Computed values

| crystal | symmetry | system | functional | remark | result |
|---|---|---|---|---|---|
| (010) CrB-type VB surface | Cmcm | V termination above B | DFT (r2SCAN) | - | surface formation energy 4.1 J/m² |
| Ge | - | boron on a lattice site complexed with an interstitial oxygen atom | hybrid DFT (HSE06) | - | total spin moment for q = -1 0 Bohr magnetons |
| PrErH2Cl4 | P-6m2 | Mg on Pr's site, in equilibrium with the phases into which the crystal would decompose | r2SCAN+rVV10 with HSE06 band edges | further charges may be stable | midgap formation energy 2.52 eV |
| Ti3VC4 | Cmmm | (110) surface, ending in half a plane of Ti over 2 C | DFT (r2SCAN) | - | outward shift δz of outer Ti atoms with respect to mid-slab -0.23 angstrom |
| high-temperature clinoenstatite (MgSiO3) | C2/c | Si vacancy | r2SCAN with HSE06 band edges | further charges may be stable | emission bandwidth at 300 K for electron capture by a center of charge -3 0.80 eV |
| (101̄0) Hf₂InN surface | P6₃/mmc | In (out of Hf₂In) termination above 2 Hf (out of Hf₂In) and 2 N | DFT (r2SCAN) | - | direction-averaged surface stress (tensile positive) 1.7 N/m |
| (114) Nd₄PdO₇ surface | P1̄ | O termination above Nd₄PdO₅ | DFT (r2SCAN) | - | surface formation energy 1.4 J/m² |
| (100) ScTi₂Ga₄ surface | I4/mmm | 2 Ga termination above ScTi₂ | DFT (r2SCAN) | - | outward shift δz of outer Ga atoms with respect to mid-slab -0.03 angstrom |